Calculated properties

Crystal  Space group  Case  Functional  Remark  Result
ZrSiO4  I41/amd  Y on Zr's site next to Y on Zr's site, in its lowest form at each charge  hybrid DFT (HSE06)  the spin is unsure; the supercell may bias an open shell's anisotropy; not checked against measurements  transition level above the valence band top at a hydrostatic volume change of -1.5% (0/-1) 0.507 eV; transition level above the valence band top at a hydrostatic volume change of +1.5% (0/-1) 0.519 eV; transition level above the valence band top at -2% biaxial strain in the (001) plane (0/-1) 0.454 eV; transition level above the valence band top at +2% biaxial strain in the (001) plane (0/-1) 0.534 eV; transition level above the valence band top at -1% strain under uniaxial stress along [100] in the most favourable orientation (0/-1) 0.537 eV; transition level above the valence band top at +1% strain under uniaxial stress along [100] in the most favourable orientation (0/-1) 0.552 eV
two-HF pathway for Ga–O cleavage in the Ga(OH)₂(H₂O)-OGa(OH)₂(H₂O) model of Ga₂O₃ in aqueous solution  -  with 3 extra waters treated explicitly, 1 mol L⁻¹ preassembled etchant, metal first coordinates the incoming group  PBE0-D3(BJ)/SMD//B3LYP-D4  this method missed its lab check; the metal has fewer neighbors than in many solids, so may react far more easily than its film; the metal may hold too few waters; ωB97M-V's barriers on metals are below measured ones; forms with a further bridge, which can be much lower, were left out  log10 of the Eyring rate per bond in s⁻¹ (25 °C, 1 mol/L of preassociated etchant) 5.9
(0001)-oriented β-Si₃N₄ with 6.0 NH₂ and 6.0 NH surface species per nm²  -  band of the twist of NH2 bonded to Hf and Si (mixed with the rock of NH2 bonded to Hf and Si; the lower in wavenumber of 2 such; one mode per cell) at the reacting site after the step N-HfCl2(NH2)* + NH3 → N-HfCl(NH2)2* + HCl (earlier: HfCl4 binds at N-H and loses Cl as HCl, then NH3 replaces the grafted group's Cl with NH2, releasing HCl), A_cell = 1.5 nm²  r²SCAN+rVV10  not checked against measurements; the product may have lower forms  infrared intensity (per cell, field normal to the surface) 0.0 km/mol
Cu on Si's site near the interface of pseudomorphic Si0.75Ge0.25 on Si(001)  -  2.0 Å into the Si from interface 1, at a site bonded to 4 Si, Fermi level at the VBM of Si0.75Ge0.25, against fcc Cu and Si  DFT (r2SCAN)  one site in one model; not checked against measurements  formation energy (charge +1) 2.48 eV; formation energy (charge 0) 2.33 eV; formation energy (charge -1) 2.42 eV; formation energy (charge -2) 2.91 eV
HfZrO4  Pc  Cr on Hf's site, polar orthorhombic phase, Hf and Zr in alternate (001) planes, charge 0, spin 1, about C1 symmetry, nucleus: O with 1 Cr at 2.12 Å, 2 Zr at 2.14 to 2.34 Å and 1 Hf at 2.25 Å, 2.12 Å from the atom with the most spin  hybrid DFT (HSE06)  -  net p spin on the atom (in its PAW sphere) -0.006 electrons
single Ni adatom on uncoated TaC(100)  -  -  RPBE  the same calculation in r2SCAN+rVV10 missed its lab check on barriers  hopping diffusion barrier in the easiest direction 0.305 eV
LaCl₃ surface with (101̄0) orientation  -  reaction La* + 3 Cl* + 3 CH3SH(g) → La vacancy + La(SCH3)3(g) + 3 HCl(g) at a top La atom (originally bonded to 8 Cl), A = 1.96 nm² per surface cell  rev-vdW-DF2//r²SCAN+rVV10  r2SCAN+rVV10 missed its lab check on which materials etch  overall reaction energy per atom removed 6.98 eV
reaction AlH2(iPr-amd)* → AlH(iPr-amd)* + H* on Al/Cu-terminated θ-CuAl2(101)  -  iPr-amd: N,N'-diisopropylacetamidinate  r²SCAN+rVV10//rev-vdW-DF2  this method puts whole depositions too far uphill  reaction energy (each species adsorbed separately) -0.24 eV
amorphous multicomponent oxide with In, Ga and Zn cations in a mole ratio of 5:1:6  -  Zn atom (bonded to 4 O; 3.41 Å from the defect) at an O vacancy (charge +2; the missing O was bonded to 1 In and 2 Zn; nearest metals In at 2.2 Å, Zn at 2.7 Å, Zn at 2.8 Å, Zn at 2.8 Å and Zn at 3.0 Å)  DFT (r2SCAN)  such values missed their lab check; a learned potential made the glass; includes a lasting rearrangement of the glass  quadrupole coupling C_Q of ⁶⁷Zn 22.2 MHz; field-gradient asymmetry η 0.37
Si diffusion along the Σ5 twist grain boundary on the (001) plane of fcc Ir  -  -  DFT (r2SCAN)  this method missed its lab check  activation energy including any defect formation (along [310]) 2.15 eV; activation energy including any defect formation (along [-130]) 2.15 eV
AlN (101̄0) bearing one F on every topmost Al atom and one H on every topmost N atom  -  recoil ejection of F from the surface, F knocked outward at 0° to the surface normal, no atom higher, 1 F-Al bond to the substrate, 0.93 nm² supercell at 0 K  RPBE on r²SCAN geometries  not checked against measurements  frozen-atom removal energy (to take neutral F far away with every atom frozen) 6.79 eV
Ti₅Si₃  P6₃/mcm  boron trapped by the titanium vacancy, energetically preferred inequivalent Ti site, B next to 1 Si and 8 Ti, with an Si_Ti antisite formed by one displaced Si  PBEsol on rescaled r²SCAN geometries  not checked against measurements; a site further from the vacancy may bind it more  binding energy of interstitial B to the vacancy (positive if they attract, without zero-point energy) -0.74 eV; binding energy of interstitial B to the vacancy (positive if they attract, with zero-point energy from r2SCAN) -0.71 eV
the reaction MoO2Br2* + H* → MoO2Br* + HBr* on Si-terminated Mo5Si3(110)  -  -  rev-vdW-DF2  this method puts whole depositions too far uphill  reaction energy (each species adsorbed separately) 1.24 eV
a-In-Zn-O (cation ratio In:Zn = 1:2)  -  Zn atom (bonded to 4 O at 1.97 to 2.00 Å), melt-quench model no. 3, without defects  DFT (r2SCAN)  such values missed their lab check; a learned potential made the glass  quadrupole coupling C_Q of ⁶⁷Zn -15.6 MHz; field-gradient asymmetry η 0.73
Se_S in a puckered SnS single layer without substrate  -  -  dielectric-dependent range-separated hybrid r²SCAN  the defect holds the carrier little better than the perfect sheet does; one charge is never the lowest in HSE06 (negative U); an unsure charge correction; such values missed their lab check  transition level above valence band (+2/+1) 0.34 eV; transition level below conduction band (+2/+1) 2.75 eV; transition level relative to the vacuum level (+2/+1) -5.33 eV
Ni(PF₃)₂* → Ni(PF₃)* + PF₃* reaction on nickel-terminated δ-Ni₂Si(100) (axes b < a < c)  -  -  harmonic transition-state theory on RPBE//rev-vdW-DF2  no saddle, as the path falls straight to the products  log10 of the forward rate constant in s⁻¹ (200 °C) 11.4; log10 of the forward rate constant in s⁻¹ (300 °C) 11.5; log10 of the forward rate constant in s⁻¹ (400 °C) 11.6; log10 of the backward rate constant in s⁻¹ (300 °C, per site at unit coverages) 1.4
a free film of body-centred tetragonal (P42/mnm) GaN  -  bare, from bulk and surface energies alone  r²SCAN on r²SCAN+rVV10 geometries  the same calculation in r2SCAN+rVV10 missed its lab check; rough under about 2 nm  thickness below which it is more stable than the wurtzite (P63mc) phase (at that phase's density) 1.5 nm
CH3CH(CH3)CH3 adsorbed on Al/Ru-terminated RuAl(110)  -  -  detailed balance with unit sticking on rev-vdW-DF2  this method missed its lab check on binding energies  log10 of the desorption rate constant in s⁻¹ (200 °C) 9.6; log10 of the desorption rate constant in s⁻¹ (300 °C) 10.6; log10 of the desorption rate constant in s⁻¹ (400 °C) 11.3
silanol-terminated SiO₂ (α-cristobalite, (101) face) with 4.9 single ≡Si–OH sites per nm²  -  C atom (in a molecule with no bond to the surface; bonded to H, N and 2 C; one of 2 alike) of intact adsorbed SiH3(NiPr2), areal coverage of 0.61 per square nanometer  PBEsol ΔSCF on r²SCAN+rVV10 geometries  not checked against measurements  core-level C 1s binding-energy shift (relative to C bonded to H, N and 2 C in gaseous SiH3(NiPr2)) 0.04 eV
bare Ag(111)  -  ordered monolayer of C6H6O (R-OH → RO* + ½ H2, R = phenyl), 3.47 molecules per nm², 1 per cell  rev-vdW-DF2  this kind of calculation missed its lab check  monolayer thickness (from the uncoated surface's top atom to the molecules', not counting H) 4.3 Å
Pt₂Al₃  P3̄m1  freestanding (101̄0) thin film (t = 2.99 nm), 25-atomic-layer slab, Al termination on both surfaces, 300 K, current ∥ [12̄10]  RPBE on rescaled r²SCAN geometries  not checked against measurements  ballistic conductance per width (Fermi level shifted by -0.2 eV) 18.2 G₀/nm; ballistic conductance per width (Fermi level shifted by -0.1 eV) 16.6 G₀/nm; ballistic conductance per width (Fermi level shifted by +0.1 eV) 15.5 G₀/nm; ballistic conductance per width (Fermi level shifted by +0.2 eV) 15.6 G₀/nm
HCO adsorbed on Mo(110) precovered with 1.1 PhMe per nm²  -  lateral cell area: 1.75 nm²  rev-vdW-DF2  -  net Bader charge on the adsorbate -1.21 e; work function change on adsorption -0.02 eV; highest harmonic wavenumber of the adsorbate 2928 cm-1
amorphous multicomponent oxide with In, Ga and Zn cations in a mole ratio of 1:3:2  -  In atom (with a share of the trapped electrons; neighbours O at 2.15, 2.20, 2.31 and 2.61 Å; nearest metal In at 2.87 Å; 5.34 Å from the defect) at interstitial H (charge -1; as a hydroxyl; nearest metals Ga at 2.4 Å, Zn at 2.5 Å, In at 2.6 Å, Zn at 2.8 Å and Zn at 2.8 Å)  HSE06 on r²SCAN geometries  such values missed their lab check, which had only other elements; a learned potential made the glass; metals trap two of the electrons, and in HSE06 such forms are almost never as stable as charge +1  quadrupole coupling C_Q of ¹¹⁵In -429 MHz; field-gradient asymmetry η 0.45
Pd₂Si  P6̄2m  chlorine trapped by the silicon vacancy, the lowest of the inequivalent Si sites, Cl coordinated by 9 Pd, vacancy formation included, Cl supplied by HCl releasing H₂, removed Si to the pure element  r²SCAN+rVV10 on rescaled r²SCAN geometries  not checked against measurements  solution energy (without zero-point energy) 3.03 eV; solution energy (with zero-point energy from r2SCAN) 3.01 eV